Simulation summary

MnNb2, thin (0001)-oriented layer, roughly 11 Å in thickness, a {111} face of the cubic parent, outermost niobium substituted with tantalum by DFT (PBE) => electronic density of states near the Fermi level (within about 0.2 eV) 1.008 states/eV per atom
211 MAX phase AlTi2C, (11-20) face, t_film = 4.6 Å by optB88-vdW => electronic density of states near the Fermi level (within about 0.2 eV) 0.833 states/eV per atom
WC-type NbN (space group P-6m2), (11-20) surface, 5.9 Å film by DFT (PBE) => electronic density of states near the Fermi level (within about 0.2 eV) 0.619 states/eV per atom
hcp Pd (space group P63/mmc), (10-10) face, t_film = 9.6 Å by r2SCAN meta-GGA => electronic density of states near the Fermi level (within about 0.2 eV) 1.656 states/eV per atom
CoZrH3 (space group Cmcm), (010) face, t_film = 20.6 Å by DFT (PBEsol) => electronic density of states near the Fermi level (within about 0.2 eV) 0.470 states/eV per atom
HfZrN2 (space group P-6m2), (11-20) surface, 4.8 Å film by DFT (PBE) => electronic density of states near the Fermi level (within about 0.2 eV) 0.665 states/eV per atom
Bi2SbGaTe6 (space group Cm) by DFT-LDA (remark: doubtful) => electronic density of states near the Fermi level (within about 0.2 eV) 0.148 states/eV per atom
CrMoCN (space group P3m1) by DFT (PBE) (remark: doubtful) => electronic density of states near the Fermi level (within about 0.2 eV) 0.509 states/eV per atom, Fermi velocity averaged over the Fermi surface 3.961 10⁵ m/s, Voigt–Reuss–Hill shear modulus 228.8 GPa, polycrystalline Young's modulus (Hill) 560.3 GPa, elastic tensor component C11 573.0 GPa, elastic tensor component C12 193.3 GPa
1H-AlCaSi, (11-20) face, t_film = 4.2 Å by r2SCAN meta-GGA => electronic density of states near the Fermi level (within about 0.2 eV) 1.056 states/eV per atom
Hf2CrN3 (space group P-3m1), (10-10) surface, 5.5 Å film by DFT (PBE) => electronic density of states near the Fermi level (within about 0.2 eV) 0.386 states/eV per atom, spin polarization P close to the Fermi level 30.38 %, highest spin magnetic moment among all atomic sites 0.978 μB
TiTaGeSi3 (space group C2), (100) surface, 8.4 Å film by DFT (PBEsol) => electronic density of states near the Fermi level (within about 0.2 eV) 0.570 states/eV per atom
AuSrSi3 (space group I4mm), (100) face, t_film = 8.8 Å by DFT-LDA (remark: doubtful) => electronic density of states near the Fermi level (within about 0.2 eV) 0.283 states/eV per atom